DFT results

We ran r²SCAN on orthorhombic ZnGeO2 (space group Pna2_1) and found that its magnetic moment per atom is 0.0 μ_B/atom.
We ran r2SCAN+rVV10 on monoclinic LaSc2NbS6 (space group P2_1/m) and found that its formation energy is -2.0 eV per atom.